{"compound": "cubic BiRb3", "space_group": "#225", "system": "(110) facet, 9.5 Å thick", "method": "MS-PBEl", "remark": "doubtful: the gap is so narrow that the bands may be crossed or inverted", "computed smallest direct gap [eV]": 0.156}